Simulation summary

Calculations on a (0001)-oriented SiC surface in No. 186 (4H polytype, 20.1 Å slab, relaxed in the 1×1 cell, cut between atomic planes 1.89 Å apart, with Si outermost on one side and C on the other) with DFT-r2SCAN (remark: may depend on the slab's thickness) yield an E_vac − EF (on the side cut with Si outermost) of 5.2 eV and an E_vac − EF (on the side cut with C outermost) of 4.8 eV.
Calculations on a Si atom (bonded to 1 O at 1.64 Å and 2 Si at 2.32 to 2.33 Å; 0.0 Å from the defect's centre; 0.6 Å into the Si from the interface) at a Si dangling bond (backed by two Si and one O) (charge 0; spin moment 1 μB; 0.6 Å into the Si from the interface) in a stack of (001)Si/HfO2 structure with DFT-HSE06 (remark: one small model of the interface) yield an IAO partial charge on Si in the ground state of 0.52 e.
With PBE0-D3(BJ)//ωB97X-D3(BJ), we obtain for gaseous WF5(OiPr) (name: pentafluoro(isopropoxo)tungsten) (remark: not checked against measurements; the ion is at best metastable) an IE_ad of 10.47 eV.
With PBEsol (partly with r2SCAN force constants) + T-matrix and Boltzmann transport, we obtain for a Ga-for-Mg substitution in MgO in No. 225 (net charge +1 per defect, number density 1 x 10^20/cm^3, scattering by free charge carriers excluded) (remark: the same calculation in r2SCAN missed its lab check on dopants that give free carriers) a κL (300 K, defect mass perturbation only) of 45.8 W/(m·K).
Calculations on interstitial C at the (10 -6 -4 1)/(8 -6 -2 -9) asymmetric grain boundary (70°) of hcp Ru (site 2 of 94, sorted from most to least stable with an ML potential, 0.99 solute atoms nm⁻²) with RPBE (remark: not checked against measurements) yield an energy of segregation from the most favorable bulk Ru site (negative for exothermic segregation) of -1.52 eV.
With rev-vdW-DF2 on r2SCAN+rVV10 geometries, we obtain for a single Co adatom on freestanding graphene with one C vacancy, lattice expanded 6% in both in-plane directions (remark: not checked against measurements; leaving the opening costs more) a penetration barrier through the sheet from the landing site of 1.04 eV.
With DFT-PBEsol, we obtain for the superlattice extrinsic stacking fault on (1 1 1) with displacement vector 1/3[-1 -1 2] on each of two planes in L12 Al3Lu (remark: not checked against measurements) a stacking fault energy of 0.098 J/m².
With PBE0-D3(BJ), we obtain for the gas-phase reaction SnMeCl3 → SnCl3 + Me a bond dissociation enthalpy at 298 K of 275.5 kJ/mol and an entropy of reaction, ΔS_rxn (T = 298 K, P = 1 bar) of 156 J/(mol K).
With optB88-vdW//rev-vdW-DF2, we obtain for Al(CH3)2Cl2* → Al(CH3)Cl2* + CH3* on Al/Co-terminated CoAl(110) (remark: the same calculation in rev-vdW-DF2 missed its lab check; a bond is so stretched that an adsorbate may be little more than its pieces; a pose with a barely broken bond is lower; the barrier may be too low, as DFT didn't follow the whole path; no saddle, as the path falls straight to the products) a barrier along the proposed path, relative to the adsorbed reactant of 0.35 eV.
Calculations on a Zn atom (bonded to 4 O; 3.91 Å from the defect) at an O vacancy (charge 0; the missing O was bonded to 1 In, 1 Ga and 1 Zn; nearest metals Zn at 1.5 Å, Ga at 1.6 Å, In at 2.5 Å, Ga at 3.1 Å and Ga at 3.1 Å) in amorphous oxide with a metal composition of In:Ga:Zn = 1:3:2 with HSE06 on r2SCAN geometries (remark: such values missed their lab check; a learned potential made the glass) yield a ⁶⁷Zn quadrupole coupling C_Q (eQV_zz/h) of 16.7 MHz.
Calculations on a Ga atom (bonded to 4 O at 1.79 to 1.88 Å) in a-InGaZnO4 model prepared by cooling at 3 K/ps (defect-free, melt-quenched sample 7) with r2SCAN with semicore states (remark: such values missed their lab check; a learned potential made the glass) yield a ⁷¹Ga quadrupole coupling C_Q (eQV_zz/h) of -19.3 MHz.
Calculations on one He atom in densified SiO2 glass (at one supercell's bottleneck, ringed by 8 Si and 8 O atoms and centred 1.91 Å from the nearest atom of the empty host, with a closest He–O contact of 2.16 Å) with r2SCAN+rVV10 (remark: not checked against measurements; the glass is a bond-switching model) yield a permeation barrier (highest point on the lowest-barrier path through the glass, relative to the free gas) of 0.51 eV, a diffusion barrier (highest point on the lowest-barrier path through the glass, relative to the lowest-energy site) of 0.55 eV and a ZPE correction to the permeation barrier of 0.06 eV.
Calculations on an In atom (bonded to 5 O; 2.76 Å from the defect) at an O vacancy (charge 0; the missing O was bonded to 2 In and 2 Ga; nearest metals Ga at 1.8 Å, In at 1.8 Å, Ga at 2.2 Å, In at 2.8 Å and Ga at 3.5 Å) in amorphous ternary oxide containing indium and gallium in a mole ratio of 1 to 2 with DFT-r2SCAN (remark: such values missed their lab check, which had only other elements; a learned potential made the glass; includes a lasting rearrangement of the glass) yield an indium-115 quadrupolar coupling C_Q of 465 MHz and a quadrupolar asymmetry parameter ηQ of 0.55.
Calculations on the reaction O-[C3H9Si]* + MoO2Cl2 → O-MoOCl2(O[C3H9Si])* at a full inhibitor layer of chlorotrimethylsilane (bound by SiMe3Cl + H* → SiC3H9* + HCl; 2.7 per nm²) on amorphous Al2O3 with 7.2 OH/nm² (1.11 nm² supercell) with rev-vdW-DF2//r2SCAN+rVV10 (remark: not checked against measurements; one patch of a glass that a learned potential made; the slab has a lower form) yield a transition-state energy relative to the separated reactants of 0.95 eV, an Ea from the adsorbed state of 1.41 eV and a ΔEr for forming the adsorbed products from the non-interacting reactants of -0.30 eV.
Calculations on a P-for-O substitution in monoclinic HfO2 in No. 14 (oxygen site having 3 hafnium neighbours, mean distance 2.08 Å, excess of spin-up over spin-down worth 1 μB at charge +2 and 0 μB at charge +1, charge +1 relaxed to a metastable form) with DFT-r2SCAN (remark: it has rearranged away from the named sites; one charge is never the lowest (negative U); such values missed their lab check) yield a luminescence band width at 0 K for capture of an electron by the defect with charge +2 of 0.49 eV.
With PBEsol on r2SCAN geometries, we obtain for an extra Ru atom in amorphous SiOCN with 11% H (charge 0, mean over cells' lowest sites) (remark: not checked against measurements; the glass is a bond-switching model; this method may prefer other sites) an E_sol (ref. bulk Ru) of 3.33 eV and a solution energy relative to a free Ru atom of -4.44 eV.
Calculations on the gas-phase ion-pair formation e⁻ + AlCl2(OMe) → AlCl2⁻ + OCH3⁺ (rearranged) + e⁻ with ωB97M-V//ωB97X-D3(BJ) (remark: not checked against measurements) yield a thermochemical onset at 0 K of 9.59 eV.
With rev-vdW-DF2, we obtain for SiF4 adsorbed on the silicon-terminated (021) face of the C49 polymorph of TiSi2 (a axis shortest, b axis longest) (remark: this method missed its lab check on binding energies) an adsorption free energy in the harmonic approximation at 200 °C and 10 Pa of 0.88 eV, an adsorption free energy in the harmonic approximation at 300 °C and 10 Pa of 1.09 eV and an adsorption free energy in the harmonic approximation at 400 °C and 10 Pa of 1.29 eV.
Calculations on Bi2Te3-type In2Te3 (crystal structure from r2SCAN) with r2SCAN + Boltzmann transport with a constant relaxation time (remark: this method missed its lab check on Hall coefficients for a constant mean free path; without dispersion, so weakly bound layers or chains may lie too far apart; so anisotropic that a polycrystal's value can lie far from the mean) yield an ordinary RH at 295 K (H ∥ a, low-field limit, negative if electron-like) of -50.4 ×10⁻¹⁰ m³/C, a 295 K low-field ordinary Hall coefficient (B along c, electrons negative, holes positive) of -60.1 ×10⁻¹⁰ m³/C and a directionally averaged low-field Hall coefficient R0 at T = 295 K of -53.6 ×10⁻¹⁰ m³/C.
With ωB97M(2)//PBE0-D3(BJ), we obtain for the gas-phase reaction Al(CH2CHCH2)(C2H5)2 → AlH(CH2CHCH2)(C2H5) + C2H4 (remark: the same calculation in ωB97M-V missed its lab check) a 298 K enthalpy of reaction of 119.3 kJ/mol.
With r2SCAN ΔSCF on r2SCAN+rVV10 geometries, we obtain for a C atom (in CO2; bonded to 2 O, and to Si of the surface) of reacted CO2 (inserted into a surface Si-Si bond) on H/Si(100)-(2×1) (1 ML, one H per dimer atom) (θ = 0.85 nm⁻²) (remark: other products may be lower; less sure, as electrons probably drifted into a level that the hole pulls down) a C 1s binding energy (referenced to the vacuum level of the adsorbate-free surface, calibrated to one measured line) of 292.11 eV.
With DFT-r2SCAN, we obtain for Si on Ga's site with added H near the interface of amorphous SiO2 on amorphous InGaZnO4 (model 2) (4.2 Å into the amorphous InGaZnO4 from interface 1) (remark: one site in one model; not checked against measurements) a H binding energy with EF at the valence band edge of a-InGaZnO4 (free-atom reference, positive = bound) of 4.09 eV, an energy required to remove the H atom to a free atom, with the Fermi level at midgap of amorphous InGaZnO4 of 3.34 eV and an E_bind of H (isolated-atom reference, positive = stable against loss of the atom), EF at the amorphous InGaZnO4 CBM of 2.58 eV.
With DFT-PBEsol, we obtain for Ge on P's site in zinc-blende GaP in F-43m (charge -1) a Ge-Ga bond length (4 nearest Ga atoms) of 2.38 Å and a spring constant along the Ge–Ga axis for each of the 4 nearest Ga atoms of 8.3 eV/Å².
With r2SCAN-D4/SMD//B3LYP-D4, we obtain for the aqueous cleavage of the Si-N bond of Si(OH)3-N(SiH3)2 (a cluster model of silicon nitride) by F⁻ (3 further explicit waters, etchant at 1 mol/L, associative path) (remark: this method missed its lab check; ωB97M-V's Si-N barriers are far below those from measured etch rates) an activation free energy at 25 °C (largest rise from the reactants or any earlier minimum) of 68.7 kJ/mol and a common logarithm of the transition-state theory (TST) rate per bond per second in 1 molar etchant at 25 °C of 0.8.
With harmonic transition-state theory on optB88-vdW//rev-vdW-DF2, we obtain for the elementary step TiF* + H* → Ti* + HF* on Al3Ti(110) with Al termination (remark: the same calculation in rev-vdW-DF2 missed its lab check on barriers; a lower minimum lies just before the saddle) a log10(kf/s⁻¹) at 200 °C, per site at unit coverages of -13.6, a log10(kf/s⁻¹) at 300 °C, per site at unit coverages of -8.8 and a log10(kf/s⁻¹) at 400 °C, per site at unit coverages of -5.5.
Calculations on the second transition state for hydrolysis of the Si–Ge bond in the SiGe cluster model SiH2(OH)-GeH3 in water (3 further explicit waters, in pure water, associative path; at this point: Si-Ge breaks) with ωB97M-V/SMD//B3LYP-D4 yield a Si-Ge Wiberg bond order (bond to the leaving group) of 0.45, an IAO charge on the central Si atom of 1.21 e and an IAO partial charge of the leaving germanium atom of -0.23 e.
With PBEsol + defect scattering theory, we obtain for Al vacancy in Al8Mo3 in C2/m (the 4i Al site whose nearest neighbor is Al at 2.65 Å, cell with β = 101°) (remark: not checked against measurements; only the initial slope, as a whole at.% may add far less; may not be converged with the cell's size) an orientationally averaged specific residual resistivity (dilute limit) of 3680 μΩ cm per at.%.
With RPBE + harmonic transition-state theory on rescaled r2SCAN geometries and vibrations, we obtain for O_i diffusion in Ti2AlC in No. 194 (along the fastest axis, which lies in the (001) plane, O2 pressure of 1 bar, dilute-solution approximation, ignoring compound phases) (remark: not checked against measurements; one saddle of the network is mostly a move of host atoms, with an assumed prefactor; reaching this path from the most stable site may cost more; beyond the dilute limit, so only a formal value) a log₁₀[Φ/(atoms m⁻¹ s⁻¹)] at 100 °C of 45.3, a log₁₀[Φ/(atoms m⁻¹ s⁻¹)] at 400 °C of 33.0 and a log₁₀[Φ/(atoms m⁻¹ s⁻¹)] at 800 °C of 27.5.
Calculations on the gas-phase reaction AsH2(vinyl) → AsH2 + vinyl with a collision-limit estimate on r2SCAN-D4//PBE0-D3(BJ) (remark: not checked against measurements) yield an upper-limit estimate of log10(k∞ / s⁻¹) at T = 200 °C of -12.0, an upper-limit estimate of log10(k∞ / s⁻¹) at T = 300 °C of -6.7 and an upper-limit estimate of log10(k∞ / s⁻¹) at T = 400 °C of -2.9.
With RPBE//PBE0-D3(BJ), we obtain for the gas-phase reaction Mo((CH3)3CN)2(N(CH3)2)2 → MoH((CH3)3CN)2(N(CH3)2) + CH3NCH2 (remark: the same calculation in ωB97M-V missed its lab check on main-group barriers) a ΔH‡(298 K), single step of 197.0 kJ/mol.
With a collision-limit estimate on ωB97M-V//PBE0-D3(BJ), we obtain for the gas-phase reaction [Ba(NEtMe)2]2 → 2 Ba(NEtMe)2 (remark: not checked against measurements) an upper-limit estimate of log10(k∞ / s⁻¹) at T = 200 °C of -3.7, an upper-limit estimate of log10(k∞ / s⁻¹) at T = 300 °C of 0.5 and an upper-limit estimate of log10(k∞ / s⁻¹) at T = 400 °C of 3.5.
With DD-RSH-CAM, we obtain for interstitial Cu in alpha-GeSe in Pnma a nearest-neighbour Cu–Ge distance, charge state +1 of 2.38 Å and a nearest-neighbour Cu–Ge distance, charge state -1 of 2.39 Å.